a free pair of neutral zirconium and gold atoms (classical trajectories on the repulsive branch of the lowest potential curve found, at the stated c.m. energy) was studied in scalar-relativistic LDA (remark: not checked against measurements), where its momentum transfer cross-section σ$_{mt}$ at a collision energy of 100 eV equals 5.09 Å², its momentum transfer cross-section σ$_{mt}$ at a collision energy of 300 eV equals 3.38 Å², its momentum transfer cross-section σ$_{mt}$ at a collision energy of 1000 eV equals 1.99 Å² and its momentum transfer cross-section σ$_{mt}$ at a collision energy of 3000 eV equals 1.10 Å². Within r2SCAN+rVV10, HfCl4 adsorbed on a full inhibitor layer of butylphosphonic acid (bound by BuPO3H2 → PC4H10O3* + ½ H2; 5.4 per nm²), less one molecule per cell, on bare Cu(111) (1.48 nm² cell) (remark: the adsorbed precursor has a lower state, perhaps behind a barrier; the reference layer relaxed to a lower form) is found to have a d$_{min}$(Hf_molecule–H_inhibitor) of 3.20 angstrom, a precursor Hf height above the top non-hydrogen atom of the undisturbed layer of 2.9 angstrom and an adsorbate net charge from Bader analysis of 0.01 e.